Calculated properties

Within WC, RbInS2 in I4/mcm, No. 140 is found to have a hole effective mass (harmonic mean over directions) of 0.726 m_0.
Within DFT-PBE, In2Ga2AlN5 in C2221, No. 20 (-0.5% uniaxial strain parallel to [010]) is found to have a hole effective mass (harmonic mean over directions) of 0.273 m_0, an E_strain of 0.143 meV per atom and a σ_uniaxial (tensile > 0) of -0.614 GPa.